First-principles data

r2SCAN meta-GGA run on Ti₃N₄ (space group No. 12) finished: volume = 11 Å³/atom
r2SCAN+rVV10 run on ZrHgSiTe (space group No. 129) finished: volume = 24 Å³/atom